Calculated properties

At the r2SCAN meta-GGA level, the (110) antiphase boundary in InP (F-43m) (after in-plane rigid-body translation from the ideal structure, free electron concentration 10×10²⁰ cm⁻³) shows an expansion normal to the fault of -0.029 Å.

At the r2SCAN meta-GGA level, the I2 stacking fault on (0001) in AlN (P63mc) (in a short supercell) shows an expansion normal to the fault of 0.067 Å.